DFT results

r2SCAN+rVV10 gives CoCp(CO)2 adsorbed on 4H-SiC(0001), with one H on each top Si atom (undissociated, 1.02 molecules/nm²) a shortest nonbonded distance from adsorbate O to surface H of 2.75 Å, a largest change in Co-C bond length on adsorption of 0.031 Å and a largest change in C-C bond length on adsorption of -0.018 Å.